First-principles data

When an In atom (neighbours O at 2.12, 2.15, 2.17, 2.22, 2.39 and 2.54 Å; nearest metal Zn at 2.87 Å; 4.62 Å from the defect) at an O vacancy (charge +1; the missing O was bonded to 1 In and 2 Zn; nearest metals Zn at 2.0 Å, Zn at 2.3 Å, In at 2.3 Å, Ga at 3.3 Å and Ga at 3.5 Å) in amorphous In-Ga-Zn oxide (In:Ga:Zn = 1:1:2) is calculated with HSE06 on r²SCAN geometries (remark: a learned potential made the glass; it may ionize in a larger cell; this form is never the stable one in HSE06), the s contribution to the local spin moment in the PAW sphere is 0.007 electrons, the n$_{p}$↑ − n$_{p}$↓ within the atomic PAW sphere is 0.001 electrons and the d component of the site-projected spin magnetisation (PAW sphere) is 0.001 electrons.
When gas-phase cleavage of the parent ion SnHF$_{2}$⁺ into the fragment ion SnF$_{2}$⁺ and atomic H is calculated with ωB97M-V//ωB97X-D3(BJ) (remark: not checked against measurements), the dissociation energy (T = 0 K) is 2.94 eV.
When a Zn atom (with a share of the trapped electrons; neighbours O at 1.96, 2.01 and 2.21 Å; nearest metal Ga at 2.38 Å; 1.82 Å from the defect) at an O vacancy holding one H (charge -1; as H on metal; the missing O was bonded to 2 Ga and 2 Zn; nearest metals Ga at 1.3 Å, Zn at 1.8 Å, Zn at 2.1 Å, Zn at 3.2 Å and Zn at 3.4 Å) in amorphous Ga-Zn oxide (Ga:Zn = 1:1) is calculated with LAK on r²SCAN geometries (remark: such values missed their lab check; a learned potential made the glass; metals trap two of the electrons, and in HSE06 such forms are almost never as stable as charge +1), the ⁶⁷Zn NMR quadrupolar coupling parameter C_Q is 21.4 MHz and the asymmetry parameter η of the electric field gradient tensor is 0.73.
When Ca$_{2}$Pd$_{2}$Ge [Fdd2] (r2SCAN structure, axes c < a < b) is calculated with r2SCAN meta-GGA, the product of bulk resistivity and electron mean free path for current along a, with constant mean free path is 49.1 ×10⁻¹⁶ Ω m², the (ρ₀λ)_b, constant mean free path is 38.8 ×10⁻¹⁶ Ω m², the ρ₀λ product along c (constant mean free path approximation) is 139 ×10⁻¹⁶ Ω m² and the ρ·λ (constant-MFP model, with ρ taken as 3/Tr σ) is 56.3 ×10⁻¹⁶ Ω m².
When an unsupported (100) film with a thickness of 0.77 nm, made of NiSi (nickel monosilicide) [Pnma] (12 atomic layers, both faces Si-terminated and cut 0.87 Å above the next Ni layer, with 5.4 N atoms/nm² adsorbed in an ordered layer on the top face, 300 K, current along [010]) is calculated with RPBE on rescaled r²SCAN geometries (remark: not checked against measurements; partly reconstructed from the ideal cut), the conductance per unit width in the ballistic limit is 5.74 G₀/nm, the Sharvin conductance per unit cross section G$_{Sh}$/A is 0.570 ×10¹⁵ S/m², the specific ballistic conductance (G/A) divided by its bulk value is 1.01, the conductivity normalised by its bulk value at the same constant τ is 0.694 and the ballistic conductance ratio G/G$_{clean}$ (same crystallographic direction) is 0.911.
When Cl/RuAl(110), CsCl-type substrate, Cl coverage of 4.0 atoms/nm² after random deposition and anneal (mean of 2 samples, 101 Å² surface cell) is calculated with LAK + Boltzmann transport (remark: the same calculation in r2SCAN missed its lab check on pure metals), the non-specularity 1 − p of electron scattering (0 if specular) is 0.623, the resistivity size-effect coefficient per surface, Δρ × t, thick-film limit, average over current directions is 6.82 μΩ cm nm, the (ρ − ρ$_{bulk}$)·d per surface of a thick film, current parallel to [001] is 3.50 μΩ cm nm and the (ρ − ρ$_{bulk}$)·d per surface of a thick film, current parallel to [1$\bar{1}$0] is 10.15 μΩ cm nm.
When an O atom (bonded to 4 In; 3.68 Å from the defect) at interstitial H (charge -1; as H on metal; nearest metals Zn at 1.6 Å, In at 2.0 Å, In at 3.3 Å, Ga at 3.4 Å and In at 3.6 Å) in amorphous phase of In-Ga-Zn-O with 2:2:1 cation stoichiometry is calculated with HSE06 on r²SCAN geometries (remark: such values missed their lab check; a learned potential made the glass; usually not the lowest form at this charge; includes a lasting rearrangement of the glass), the ¹⁷O quadrupolar coupling constant C_Q is -2.72 MHz.
When sulfur incorporated on the oxygen sublattice in bixbyite indium sesquioxide [Ia$\bar{3}$] (charge +1, spin 1/2, about C1 symmetry, nucleus: In with 6 O at 2.16 to 2.23 Å, 3.5 Å from the atom with the most spin) is calculated with r²SCAN on HSE06 geometries (remark: this charge is never the stable one; the isotropic part lacks core polarization), the Fermi contact hyperfine parameter a of ¹¹⁵In is -54.1 MHz and the anisotropic ¹¹⁵In hyperfine interaction constant b (A∥ = a + 2b) is -1.43 MHz.
We ran r2SCAN meta-GGA on tungsten incorporated on the indium sublattice in InGaZnO$_{4}$ (indium gallium zinc oxide) [P2/m] (Ga and Zn ordered in rows, charge +3, on the In site with 6 O at 2.15 to 2.21 Å) (remark: such values missed their lab check) and found that its initial-state O 1s core-level shift (CLS, binding-energy scale) from the perfect lattice for one atom in the shell 1.9 Å from the defect center, ranked 3rd of the shell's 3 site classes by decreasing value is 1.56 eV, its initial-state ΔE$_{B}$(O 1s) w.r.t. perfect crystal (one atom at r = 1.9 Å from defect center, 2nd highest value of 3 site types at this r) is 1.73 eV, its initial-state O 1s ΔBE referenced to the defect-free host (1 atom, distance to defect center 1.9 Å, algebraic maximum over 3 nonequivalent sites at that distance) is 1.82 eV, its initial-state O 1s core-level shift (CLS, binding-energy scale) from the perfect lattice for one atom in the shell 2.0 Å from the defect center, ranked 3rd of the shell's 3 site classes by decreasing value is 1.25 eV, its initial-state ΔE$_{B}$(O 1s) w.r.t. perfect crystal (one atom at r = 2.0 Å from defect center, 2nd highest value of 3 site types at this r) is 1.41 eV and its initial-state O 1s ΔBE referenced to the defect-free host (1 atom, distance to defect center 2.0 Å, algebraic maximum over 3 nonequivalent sites at that distance) is 1.47 eV.
When an In atom (neighbours O at 2.10, 2.14, 2.14, 2.23, 2.24 and 2.45 Å; nearest metal Ga at 3.09 Å; 2.8 Å from the defect) at interstitial H (charge 0; as H on metal; nearest metals Zn at 1.7 Å, Zn at 1.9 Å, Zn at 2.7 Å, In at 2.8 Å and Zn at 2.8 Å) in amorphous phase of In-Ga-Zn-O with 1:3:2 cation stoichiometry is calculated with r2SCAN meta-GGA (remark: a learned potential made the glass; this method's Ga and In couplings were 30 to 70% too small in two measured radicals; the isotropic part lacks core polarization; this form is never the stable one in HSE06), the Fermi contact term for ¹¹⁵In is -19.8 MHz, the ¹¹⁵In hyperfine coupling tensor principal component (smallest in magnitude) is -19.2 MHz, the intermediate-magnitude principal value of the ¹¹⁵In hyperfine tensor is -19.9 MHz and the ¹¹⁵In hyperfine coupling tensor principal component (largest in magnitude) is -20.3 MHz.
When phosphorus incorporated on the indium sublattice in zincblende indium monoarsenide (charge +2, no free-carrier scattering) is calculated with r²SCAN + T-matrix and Boltzmann transport (remark: this method missed its lab check on dopants that give free carriers; the defect's scattering is probably a little low; the host's gap nearly or wholly closes in this functional), the κ$_{lat}$(300 K) at a defect concentration of 1×10¹⁷ cm⁻³ is 24.2 W m⁻¹ K⁻¹, the 300 K lattice thermal conductivity at a defect density of 1E18 cm-3 is 24.0 W m⁻¹ K⁻¹, the κ$_{lat}$(300 K) at a defect concentration of 1×10¹⁹ cm⁻³ is 22.5 W m⁻¹ K⁻¹, the lattice thermal conductivity κ$_{L}$ (300 K, 1e20 defects/cm³) is 16.2 W m⁻¹ K⁻¹ and the κ$_{ph}$ (T = 300 K, n$_{def}$ = 1 × 10²¹ cm⁻³) is 8.03 W m⁻¹ K⁻¹.
When the gas-phase dissociative ionization e⁻ + Mo(NtBu)2(OH) → Mo(NtBu)2⁺ + OH + 2 e⁻ is calculated with PBE0-D3(BJ)//ωB97X-D3(BJ) (remark: not checked against measurements), the reaction threshold energy from thermochemistry at 0 K is 10.86 eV.
We ran rev-vdW-DF2 on TiI2 on Si-terminated TiSi(210) (b < c < a setting) (remark: this method missed its lab check) and found that its reaction energy of formation from solid titanium, gaseous HI and gaseous H$_{2}$ is -4.05 eV.
When the reaction Si2H6(g) → Si2H5* + H* (dissociative adsorption) at the two atoms of one dimer (bare Si and bare Si) on clean Si(001)-(2×1) with a subsurface As atom under the reaction site (2.36 nm² cell) is calculated with transition-state theory on r²SCAN+rVV10 (remark: this method missed its lab check on barriers; a lower path may exist), the log10 of the reaction rate per free site in s⁻¹ from the gas at 1 Torr and 400 °C is 2.1, the log10 of the reaction rate per free site in s⁻¹ from the gas at 1 Torr and 600 °C is 2.1, the log10 of the reaction rate per free site in s⁻¹ from the gas at 1 Torr and 800 °C is 2.1, the log10 of the reaction rate per free site in s⁻¹ from the gas at 1 Torr and 1000 °C is 2.2, the log10(k/s⁻¹) from the adsorbed state at 400 °C is 9.0 and the log10(k/s⁻¹) from the adsorbed state at 600 °C is 9.8.
We ran r2SCAN meta-GGA on iridium incorporated on the aluminum sublattice in α-aluminium oxide (net spin 1 μB at charge -3 and 0 μB at charge -4) (remark: one charge is never the lowest (negative U); an unsure charge correction; one vibration describes it poorly; such barriers missed their lab check, and real ones can be far lower) and found that its classical e⁻ capture barrier (CCD curve crossing, q$_{initial}$ = -3) is 0.05 eV, its Marcus barrier height for electron trapping at the defect with charge -3 is 0.01 eV and its hole capture barrier from Marcus theory (initial charge state -4) is 1.95 eV.
When Al$_{3}$Sc (scandium trialuminide) [Pm$\bar{3}$m] (L12 structure, in tension along [110], other stresses relaxed) is calculated with r2SCAN meta-GGA, the volume change at 15% tensile strain is 7.8 %, the volume change at 17.5% tensile strain is 8.7 %, the volume change at 20% tensile strain is 9.4 % and the volume change at 22.5% tensile strain is 6.9 %.
When the aqueous cleavage of the Si-O bond of Si(CH(CH3)2)(OH)2-OSiH3 (a cluster model of a low-k film or a silane's monolayer) by HF (3 further explicit waters, etchant at 1 mol/L, associative path) is calculated with B3LYP-D4/C-PCM (remark: this method missed its lab check), the increase in Gibbs energy at 25 °C across the pair of points setting the barrier in ωB97M-V is 74.4 kJ mol⁻¹.
When an isolated neutral H–Se atom pair (lowest electronic state found, head-on collision, by centre-of-mass energy) is calculated with scalar-relativistic MP2 (remark: not checked against measurements), the closest-approach distance at 1 eV is 1.038 Å, the closest-approach distance at 3 eV is 0.979 Å, the closest-approach distance at 10 eV is 0.852 Å, the closest-approach distance at 30 eV is 0.681 Å, the closest-approach distance at 100 eV is 0.4619 Å and the closest-approach distance at 300 eV is 0.2948 Å.
We ran LAK + defect scattering theory on a substitutional selenium atom in Rh (metallic rhodium) [Fm$\bar{3}$m] and found that its residual resistivity per atomic percent in the dilute limit is 4.20 μΩ cm per at.%.
We ran r2SCAN meta-GGA on an interstitial Zn atom in sp²-bonded a-BN (charge 0, mean over cells' lowest sites) (remark: this method missed its lab check; the glass is a bond-switching model) and found that its shortest interatomic distance from Zn is 1.94 Å.
We ran RPBE on r²SCAN+rVV10 geometries on one Bi atom on suspended single-layer 1H-WSe$_{2}$ with a vacancy cluster of one W plus three nearest-neighbour Se atoms, cut from the top face (remark: not checked against measurements; leaving the opening costs more) and found that its permeation barrier through the sheet from the upper side, relative to the adsorption site where the atom lands is 1.23 eV and its penetration barrier from below, relative to the landing site is 1.23 eV.
We ran scalar-relativistic ωB97M-V on an isolated neutral Li–Ir atom pair (lowest electronic state found, head-on collision, by centre-of-mass energy) (remark: not checked against measurements) and found that its closest-approach distance at 300 eV is 0.536 Å, its closest-approach distance at 1000 eV is 0.3531 Å and its closest-approach distance at 3000 eV is 0.2214 Å.
When a hydrogen interstitial defect in rutile titanium(IV) oxide [P4$_{2}$/mnm] (charge 0, spin 1/2, about C1 symmetry, nucleus: Ti with 6 O at 1.97 to 2.12 Å, with the most spin) is calculated with r²SCAN on HSE06 geometries (remark: not checked against measurements), the e²qQ/h of ⁴⁷Ti is 11.2 MHz.
We ran r²SCAN+rVV10//rev-vdW-DF2 on dissociation of adsorbed CHC into adsorbed C2 and an adsorbed H atom on Si-terminated IrSi(011) (axes b < a < c) (remark: not checked against measurements) and found that its reaction energy with each species adsorbed separately is 0.88 eV.
When ZrO$_{2}$ in the polar orthorhombic Pca2_1 structure with Al replacing 6.25% of the cations and O vacancies on 1.56% (compensating) and 3.12% (uncompensated) of the O sites (stress-free, one quasi-random Zr30Al2O61 cell, single domain, axis 1 the long one and 3 along the polarization as counted from fluorite) is calculated with HSE06 hybrid DFT (remark: not checked against measurements), the piezoelectric coefficient e$_{33}$ is -0.95 C m⁻², the piezoelectric coefficient e$_{31}$ is -0.90 C m⁻², the piezoelectric coefficient e$_{32}$ is -1.11 C m⁻², the piezoelectric coefficient e$_{15}$ is -0.12 C m⁻² and the piezoelectric coefficient e$_{24}$ is 0.98 C m⁻².
We ran ωB97M-V//ωB97X-D3(BJ) on gaseous IrCp(PF3) (name: (cyclopentadienyl)(trifluorophosphine)iridium) and found that its Ir(5d) character of the attached electron's orbital at the anion's equilibrium geometry is 57 %, its C(2p) character of the attached electron's orbital at the anion's equilibrium geometry is 27 %, its P(3p) character of the attached electron's orbital at the anion's equilibrium geometry is 9 %, its fraction of the relaxed anion's excess-electron orbital outside the occupied free-atom shells is 4 % and its rms radius of the added electron's orbital at the anion equilibrium geometry is 1.8 Å.
We ran HSE06 on r²SCAN geometries on a Ga atom (bonded to 4 O; 3.57 Å from the defect) at an O vacancy (charge 0; the missing O was bonded to 3 Ga; nearest metals Ga at 1.1 Å, Ga at 1.7 Å, Ga at 2.6 Å, Ga at 3.1 Å and Ga at 3.5 Å) in amorphous form of Ga$_{2}$O$_{3}$ (remark: such values missed their lab check; a learned potential made the glass) and found that its ⁷¹Ga C_Q is 17.7 MHz.
When the reactant complex of the gas-phase oxidative addition RhH(CO)3 + NH3 → RhH2(NH2)(CO)3 (singlet) is calculated with PBE0-D3(BJ)//ωB97X-D3(BJ) (remark: not checked against measurements), the H$_{rel}$ (298 K, separated reactants as zero) is -43.3 kJ mol⁻¹.
We ran r²SCAN+rVV10 on Pca2₁ HfO$_{2}$ with 6.25% Ti on the cation sites ((111) film at -2% biaxial strain, one quasi-random Hf30Ti2O64 cell) and found that its mean Z* of Ti is 5.16 e, its mean Z* of Hf is 5.23 e and its mean Z* of O is -2.61 e.
We ran r²SCAN+rVV10 on the reaction [C4H9O3P]H* + Hf(NMe2)4 → [C4H9O3P]Hf(NMe2)3* + HNMe2 (Hf(NMe2)4 = tetrakis(dimethylamido)hafnium) at a full inhibitor layer of butylphosphonic acid (bound by BuPO3H2 → PC4H10O3* + ½ H2; 5.6 per nm²), less one molecule per cell, on clean TiN(100) (1.78 nm² cell) (remark: not checked against measurements; an unconfirmed saddle) and found that its E$_{TS}$ relative to the separated reactants is 0.93 eV and its ΔE‡ (from the adsorbed state) is 1.52 eV.
When a Si atom (in ClH2Si; bonded to 2 H and Cl, and to N of the surface) of reacted SiH2Cl2 (split into ClH2Si (on N and Si) and Cl (on Si)) on β-Si$_{3}$N$_{4}$ (0001) surface without adsorbates (coverage 0.67 per nm²) is calculated with r²SCAN on r²SCAN+rVV10 geometries (remark: the surface is metastable, as it has a lower form; other products may be lower), the ground-state q$_{Bader}$(Si) is 2.76 e, the Q$_{Bader}$ of Si (final state, incl. core-hole charge) is 2.10 e and the increase in the adsorbate's Bader electron population with the core hole (an overestimate of the charge transfer) is 0.46.
When an isolated pair of neutral Ge and Pb atoms (lowest electronic state found, positive if the Pb end is positive) is calculated with scalar-relativistic r²SCAN, the electric dipole moment at an internuclear distance of 2.4 Å is 1.09 D.